Simulation summary

Within PBEsol, CuSO4 [Pmn21] is found to have a formation energy of -1.1 eV/atom. When CuSO4 (chalcocyanite, Pnma) is measured, the formation enthalpy is -771.4 kJ/mol (298.15 K). orthorhombic Ba1 O6 Pb1 Zr2 [Pmm2, orthorhombic] was studied in PBEsol (remark: doubtful: it includes the strain energy of another functional's geometry), where its formation energy equals -3.0 eV/atom. Within PBE, Ba3ZnP2Te [P4/mmm] is found to have a formation energy of -1.1 eV/atom. tetragonal Hg1 K1 Na1 Te2 [P4̄m2, tetragonal] was studied in PBEsol, where its formation energy equals -0.4 eV/atom. tetragonal Ge4 S1 Se3 [P4/mmm, tetragonal] was studied in PBE, where its formation energy equals -0.2 eV/atom. trigonal In1 N1 O4 [P3₁21, trigonal] was studied in MACE-MPA-0 (machine-learned potential), where its formation energy equals -0.6 eV/atom. monoclinic Ag2 In2 Si1 [Cm, monoclinic] was studied in LDA, where its formation energy equals 0.2 eV/atom. tetragonal Ba1 Ge1 Ni2 Si1 [I4mm, tetragonal] was studied in PBE, where its formation energy equals -0.5 eV/atom. monoclinic Cr1 Mo1 Si2 [P2₁, monoclinic] was studied in RPBE, where its formation energy equals -0.3 eV/atom. Within PBE, rhombohedral Ag1 F2 Na1 [R3̄m, rhombohedral] (remark: doubtful: it includes the strain energy of another functional's geometry) is found to have a formation energy of -1.8 eV/atom. Within RPBE+D3, β-Ge₃N₄ (remark: doubtful: it includes the strain energy of another functional's geometry) is found to have a formation energy of 0.1 eV/atom. In the lab, Ge3N4 (phase not stated) shows a formation enthalpy of -61.9 kJ/mol, or -0.0917 eV/atom (298 K). A 2D form of Nb1 Te2 was studied in r2SCAN (remark: doubtful: it includes the strain energy of another functional's geometry), where its formation energy equals -0.5 eV/atom. ScCuOTe [Pmm2] was studied in PBE, where its formation energy equals -1.4 eV/atom. monoclinic Co3 Ge1 Pt1 Si3 [Pm, monoclinic] was studied in MACE-MPA-0 (machine-learned potential), where its formation energy equals -0.5 eV/atom. Within PW91, TiSiO4 [Cmmm] is found to have a formation energy of -2.8 eV/atom. trigonal C2 Ge1 Sn1 V2 [P3m1, trigonal] was studied in LDA, where its formation energy equals 0.5 eV/atom. GeSb2Se2Te2 [R3m] was studied in PBEsol, where its formation energy equals 0.0 eV/atom. Within revPBE, rhombohedral Li1 Nb1 O6 Rb1 Ta1 [R3m, rhombohedral] is found to have a formation energy of -2.3 eV/atom. Within PBE, monoclinic Ge1 Ni1 Pd1 Si1 [Pm, monoclinic] is found to have a formation energy of -0.4 eV/atom. Rb2LiOs2O6 [R-3] was studied in SevenNet-l3i5 (machine-learned potential), where its formation energy equals -1.2 eV/atom. Within PET-OMAD-S (machine-learned potential), monoclinic B5 In1 N4 P2 [Cm, monoclinic] (remark: doubtful: it includes the strain energy of another functional's geometry) is found to have a formation energy of -0.2 eV/atom. tetragonal O6 Sn1 Sr2 Ti1 [I4/m, tetragonal] was studied in r2SCAN (remark: doubtful: it includes the strain energy of another functional's geometry), where its formation energy equals -3.0 eV/atom. rhombohedral In1 O3 Sc1 [R32, rhombohedral] was studied in PBEsol, where its formation energy equals -2.6 eV/atom. monoclinic Lu1 O8 Ta2 Y1 [C2, monoclinic] was studied in PBEsol (remark: doubtful: it includes the strain energy of another functional's geometry), where its formation energy equals -3.3 eV/atom. Sn3Si5 [C2/c] was studied in PBE, where its formation energy equals 0.1 eV/atom. Within rev-vdW-DF2, MgCdGe2O4 [P4mm] is found to have a formation energy of -1.5 eV/atom. tetragonal F4 Fe1 Li2 [P4₁22, tetragonal] was studied in PBE+U, where its formation energy equals -2.9 eV/atom. tetragonal Cd1 Hg1 Se1 Te1 [P4/mmm, tetragonal] was studied in LDA, where its formation energy equals -0.2 eV/atom. trigonal Ag2 Au1 Cl3 [P3̄m1, trigonal] was studied in LDA (remark: doubtful: it includes the strain energy of another functional's geometry), where its formation energy equals -0.3 eV/atom. Within r2SCAN, monoclinic Si6 Ta1 Ti1 V1 [P2, monoclinic] is found to have a formation energy of -0.5 eV/atom. In3Au [Fm-3m] was studied in PET-OMat-S (machine-learned potential), where its formation energy equals 0.0 eV/atom. Within PET-OMat-S (machine-learned potential), cubic GeS [Fm3̄m, cubic] (remark: doubtful: it includes the strain energy of another functional's geometry) is found to have a formation energy of -0.2 eV/atom. In the lab, GeS (Pnma) shows a formation enthalpy of -69 kJ/mol, or -0.358 eV/atom (298 K).